CrBiS2 (C2/m)
functional: r²SCAN+rVV10
magnetization M: 0.00 μB per atom